[SevenNet-l3i5 (machine-learned potential)] ordered HgGeP0.5As1.5 (C2, monoclinic): energy of formation = 0.0 eV/atom
[PET-MAD-S 1.6 (machine-learned potential)] ScNbCN (P-6m2): energy of formation = -1.3 eV/atom
[vdW-DF3-opt2] MgSc2Ru (P4/mmm, tetragonal): energy of formation = -0.4 eV/atom
[DFT-PBEsol] TaCoGe (P4222, tetragonal): energy of formation = -0.1 eV/atom
[DFT-PBEsol] ordered SrTe0.25Se0.75 (P4/mmm, tetragonal): energy of formation = -2.0 eV/atom
[MACE-MPA-0 (machine-learned potential)] ordered AuCNTe0.5Se0.5 (P3m1, trigonal): energy of formation = 0.4 eV/atom
[WC] SrAgBi (P-6m2, hexagonal): energy of formation = -0.6 eV/atom
[DFT-r2SCAN] MgCdPt3Si (R3m, rhombohedral): energy of formation = -0.7 eV/atom
[r2SCAN+rVV10] Hf4RhCu (Cmmm): energy of formation = -0.4 eV/atom
[r2SCAN+rVV10] Sc4GaC2Pb (P-6m2): energy of formation = -0.7 eV/atom
[PET-MAD-S 1.6 (machine-learned potential)] Mg2TlAl2 (P2/m, monoclinic): energy of formation = 0.1 eV/atom
[r2SCAN+D3(BJ)] ordered In0.5Ga0.5P0.75As0.25 (P3m1, trigonal) (remark: doubtful: it includes the strain energy of another functional's geometry): energy of formation = -0.4 eV/atom
[MACE-MPA-0 (machine-learned potential)] Ru3Ir4 (I4/mmm): energy of formation = 0.0 eV/atom
[DFT-PBEsol] NaCa2GaO4 (I-42m, tetragonal): energy of formation = -2.4 eV/atom
[DFT (LDA)] MgSc2SnO (P4/mmm) (remark: doubtful: it includes the strain energy of another functional's geometry): energy of formation = -1.3 eV/atom
[SevenNet-0 (machine-learned potential)] ordered In0.5Ga0.5N (R-3m, rhombohedral): energy of formation = 0.1 eV/atom
[SCAN] HfTi3Se8 (C2/m) (remark: doubtful: it includes the strain energy of another functional's geometry): energy of formation = -1.2 eV/atom
[LAK] Ga2AlAsSe3 (Cm, monoclinic) (remark: doubtful: it includes the strain energy of another functional's geometry): energy of formation = -0.7 eV/atom
[DFT-PBEsol] AgCo2AlTe4 (I-42m) (remark: not the ground state; doubtful): energy of formation = 0.0 eV/atom
[DFT (LDA)] Co3Ni (Pmmn, orthorhombic) (remark: doubtful: it includes the strain energy of another functional's geometry): energy of formation = 0.0 eV/atom
[PET-OMat-S (machine-learned potential)] PbMn4Se2Te3 (I-4m2): energy of formation = -0.2 eV/atom
[DFT (LDA)] magnesium carbodiimide (MgCN2) (P63/mmc, hexagonal) (remark: doubtful: it includes the strain energy of another functional's geometry): energy of formation = -0.9 eV/atom; vs measured: MgCN2 (R-3m): formation enthalpy = -60.3 kcal/mol (298 K)
[r2SCAN+SOC] TiNbRh6Ga4 (Cmmm) (remark: doubtful: it includes the strain energy of another functional's geometry): energy of formation = -0.7 eV/atom
[PET-MAD-S 1.6 (machine-learned potential)] In3GaAl2Sb5P (Cm, monoclinic): energy of formation = -0.3 eV/atom
[DFT-HSE06] Ni6AlTe2 (I4mm, tetragonal) (remark: doubtful: it includes the strain energy of another functional's geometry): energy of formation = -0.3 eV/atom
[PET-OMat-S (machine-learned potential)] Ni6Ag2Sn4BiSb (P1, triclinic): energy of formation = -0.1 eV/atom
[DFT-r2SCAN] Ti3Co2NiSi3 (P3m1, trigonal): energy of formation = -0.5 eV/atom
[DFT-PBEsol] ZrNb3Co (R3m): energy of formation = 0.1 eV/atom
[DFT-r2SCAN] Lu2ScCuO6 (P-1, triclinic): energy of formation = -3.1 eV/atom
[DFT (LDA)] ordered Sc2Cd0.5Zn0.5Cu (R-3m, rhombohedral): energy of formation = -0.3 eV/atom
[MACE-MPA-0 (machine-learned potential)] RuCo3NiAg3 (P1), P1 order with 53% unlike pairs: energy of formation = 0.3 eV/atom
[N12] lithium aluminium oxide (LiAlO2) (I-42d, tetragonal): energy of formation = -2.7 eV/atom; vs measured: LiAlO2 (γ, P41212): formation enthalpy = -1188.7 kJ/mol (298.15 K, solution calorimetry)